Compound, Symmetry, Case, Theory, Remark, Result
Pt6GaSn, Fm-3m, -, MS2, -, DOS within ~0.2 eV of EF 0.491 states/eV per atom
IrRu₇ intermetallic, Fm3̄m, shear strain of +2.25% between the [110] and [001] directions, DFT-r2SCAN, -, DOS within ~0.2 eV of EF 0.968 states/eV per atom; E_strain 5.862 meV atom⁻¹; σ_shear 6.013 GPa
Nb2Ti3Cu4, P-3m1, -, rSCAN, -, DOS within ~0.2 eV of EF 1.288 states/eV per atom
Ga, Pa3̄, -, DFT-HSE06, doubtful, DOS within ~0.2 eV of EF 0.348 states/eV per atom
Fe₅In intermetallic, P3̄m1, -, SCAN, -, DOS within ~0.2 eV of EF 0.451 states/eV per atom; spin polarization near EF -25.94 %; largest on-site spin moment 2.794 μ_B
TiMoRuCo3, R3m, -, DFT-PBEsol, -, DOS within ~0.2 eV of EF 1.575 states/eV per atom
SrCd₄Mg intermetallic, P4/mmm, -, DFT-PBEsol, -, DOS within ~0.2 eV of EF 0.386 states/eV per atom
scandium magnesium germanide (Sc₂Mg₃Ge), Pm, -, HISS, -, DOS within ~0.2 eV of EF 0.633 states/eV per atom
copper germanide (CuGe₂), C2/m, -, DFT-PBEsol, -, DOS within ~0.2 eV of EF 0.369 states/eV per atom
ZrAgZn intermetallic, P6̄2m, shear strain of +3.6% between the [0001] and [11̄00] directions, DFT-PBEsol, -, DOS within ~0.2 eV of EF 0.803 states/eV per atom; E_strain 3.071 meV atom⁻¹; σ_shear 1.640 GPa
Ta₂Ru₄CoNi intermetallic, P4/mmm, uniaxial strain ∥ [001]: -1%, r2SCAN+rVV10, -, DOS within ~0.2 eV of EF 0.960 states/eV per atom
iron hafnium fluoride (FeHfF₆), R3̄, -, DFT-r2SCAN, -, DOS within ~0.2 eV of EF 0.919 states/eV per atom; spin polarization near EF -100 %; largest on-site spin moment 3.658 μ_B
PtFe₂Ni₅ intermetallic, Cmmm, -, DFT (LDA), -, DOS within ~0.2 eV of EF 1.061 states/eV per atom; spin polarization near EF -64.04 %; largest on-site spin moment 2.829 μ_B
beta-Ta₂N, -, -, DFT (LDA), -, DOS within ~0.2 eV of EF 0.358 states/eV per atom
NbRe₂S₂Se₄, P3m1, -, r2SCAN+rVV10, -, DOS within ~0.2 eV of EF 0.816 states/eV per atom
Nb5Mn, P4/mmm, +1% uniaxial strain along [100], TPSS, -, DOS within ~0.2 eV of EF 0.967 states/eV per atom
In₂B₂N₃Sb, Imm2, -, DFT-PBEsol, -, DOS within ~0.2 eV of EF 0.179 states/eV per atom
Sc2Te2Se, Immm, -, DFT-r2SCAN, -, DOS within ~0.2 eV of EF 0.024 states/eV per atom
Pd₄ZnAg₂ intermetallic, Immm, constrained to the Pd₄Ag₂Hg lattice, DFT-PBEsol, -, DOS within ~0.2 eV of EF 0.633 states/eV per atom
rubidium niobium iodide (Rb₂NbI₆), Fm3̄m, -, AM05, -, DOS within ~0.2 eV of EF 0.998 states/eV per atom; Hill-averaged shear modulus GH 4.88 GPa; VRH Young's modulus 12.60 GPa; c11 14.12 GPa; c12 7.95 GPa; c44 6.65 GPa
NiAg2Cu5, Pmmm, -, DFT-r2SCAN, -, DOS within ~0.2 eV of EF 0.343 states/eV per atom
L10 PdHg, -, shear strain of +3% between the [100] and [001] directions, rSCAN, -, DOS within ~0.2 eV of EF 0.262 states/eV per atom; mean Fermi speed 10.16 10⁵ m/s
CaCuOSe, P4/nmm, -, WC, -, DOS within ~0.2 eV of EF 0.878 states/eV per atom
Li₇Ni₃ intermetallic, C2/m, constrained to the Pd₇Ni₃ lattice, DFT (LDA), -, DOS within ~0.2 eV of EF 0.501 states/eV per atom